Task: estimate the HSE06-D3//r²SCAN+rVV10 result for MgCp2 adsorbed on bare rutile TiO2(110) (coverage 0.87 per nm², reacted: split into MgC5H5 (on O) and C5H5 (on Ti), 5 Mg-C bonds opened) (remark: not checked against measurements; depends on the slab's thickness; other products may be lower).
Answer: adsorption energy of the reacted state relative to the gas-phase molecule (negative if exothermic) -2.25 eV

Task: estimate the HSE06-D3//r²SCAN+rVV10 result for HBr adsorption on the bare tetragonal-phase SrTiO3(001) slab, TiO2 termination (coverage 0.83 per nm², reacted: split into Br (on Ti) and H (on O), 1 Br-H bond opened) (remark: not checked against measurements; the real surface's reconstruction is left out; other products may be lower).
Answer: adsorption energy of the reacted state relative to the gas-phase molecule (negative if exothermic) -2.11 eV